Computed values

CaNiCu11 (C2/m, no. 12) by r2SCAN -> reflectance (450 nm) 57 %, reflectance (550 nm) 63 %, reflectance (633 nm) 66 %, reflectance (650 nm) 67 %
Mg2Au8Sn (Immm, no. 71) by HSE06 -> calculated band gap 0.00 eV
ZrTa2Co9 (R-3m, no. 166) by r2SCAN -> states at Fermi level with spin-orbit coupling 1.19 per eV per atom, cohesive energy with spin-orbit coupling 5.28 eV/atom
V4MnAl (C2/m) by r2SCAN -> net magnetic moment 0.00 μB/atom
Sc2Pt4Si3 (Cmce, no. 64) by r2SCAN -> absorption of a small sphere in water (400 to 700 nm) 15 μm²/μm³, absorption of a small sphere in water (700 to 1350 nm) 5.3 μm²/μm³
Y2Pd2Ag (P4/mbm) by r2SCAN -> volume 21.4 Å³/atom
Sr3Mg2Cu2As4 (P-3m1, no. 164) by r2SCAN -> r2SCAN gap without the coupling 0.59 eV
Cs2MnInCl6 (R-3m, no. 166) by HSE06 -> calculated band gap 0.81 eV
Ni9Zn2Ge (P4/mmm, no. 123) by r2SCAN -> permittivity at 633 nm (ε1) -12, permittivity at 633 nm (ε2) 22
Rh2SnBi (P-6m2) by r2SCAN -> plasma frequency 6.38 eV, rms Fermi velocity 8.35 ×10⁵ m/s, resistivity times mean free path 10.2 ×10⁻¹⁶ Ω m², lowest plasma frequency 4.97 eV, highest plasma frequency 6.98 eV, resistivity times mean free path along best axis 8.67 ×10⁻¹⁶ Ω m²
NpV2PoO8 (Cm, no. 8) by r2SCAN+U -> sizes of spin moments (with spin-orbit coupling, Np) 3.05 μB, net spin moment (with spin-orbit coupling) 4.75 μB per formula unit
Tl3Er2ScTe6 (C2/m, no. 12) by r2SCAN+rVV10 -> electron density of states mass 3.7 m_e, effective density of conduction states at 300 K 1.8e+20 per cm³, distance to the next conduction band 0.07 eV, hole mass 0.21 m_e, hole density of states mass 0.21 m_e, effective density of valence states at 300 K 2.5e+18 per cm³